First-principles data

Calculations on Hg2Zn3SeS3Te (space group Pm) with HSE06 (remark: doubtful: it includes the strain energy of another functional's geometry) yield an energy of mixing from Hg2Zn3Se4Te and Hg2Zn3S4Te in the R3m structure of -0.905 meV/atom.